| crystal | case | method | Mo-OH bond order (Wiberg) | Mo–O_w Wiberg bond index (min) | max. WBI(Mo–OH2) |
|---|---|---|---|---|---|
| monocation [Mo(OH)2(H2O)4]⁺ in water solution | octahedral quartet, three unpaired electrons | ωB97M-V/SMD//B3LYP-D4 with no outer waters | 0.65 | 0.26 | 0.32 |